First-principles data

the bands' velocities (r2SCAN, with PBEsol's spin-orbit correction) run on LuMg2N2 [P-3m1], spin-orbit: if heavy finished: ωp (r2SCAN + SOC correction, if any) = 2.91 eV
the bands' velocities (r2SCAN, with PBEsol's spin-orbit correction) run on HfZnAl2 [P4/mmm], spin-orbit: if heavy finished: ωp (r2SCAN + SOC correction, if any) = 5.84 eV